Calculated properties

## AlGaNAs (R3m)
PET-OMat-S (machine-learned potential) results
mean atomic volume: 16.8 Å^3/atom